* pristine tungsten (110) substrate, surface W atom (bonded to H and 10 W, and to I of the adsorbate; 0.1 Å above the adsorbate-free surface's top heavy atom) beside reacted HI (split into I (on W) and H (on W)), θ = 0.88 nm⁻²: r2SCAN+rVV10 (remark: other products may be lower) bond distance R(W–H) 2.03 Å, minimum bond distance r$_{min}$(W–W) 2.70 Å, longest W–W bond length 3.20 Å, W–I bond length to the adsorbate 2.85 Å